First-principles data

r2SCAN run on BaAl4 [#139], Zn substituting for Al (5-fold site), site fraction 1/20 finished: lattice parameter along the a axis = 4.530 Å, c = 11.38 Å, mean dopant-site bond length (CN = 5) = 2.650 Å, per-atom volume change ΔV/V0 = -0.832 %
PBE run on KAgGeF6 [#216], Sb substituting for Ge, site fraction 1/4 finished: lattice parameter along the a axis = 8.692 Å, mean dopant-site bond length (CN = 6) = 2.054 Å, per-atom volume change ΔV/V0 = 3.893 %
PBEsol run on FeNiAs4 [R-3m], (11-20) surface, 4.1 Å film (remark: doubtful) finished: surface formation energy = 0.72 J/m2
PBE+D4 run on Ga3Al2P5 [#8], (010) face, 5.7 Å slab (remark: doubtful: it includes the strain energy of another functional's geometry) finished: surface formation energy = 1.19 J/m2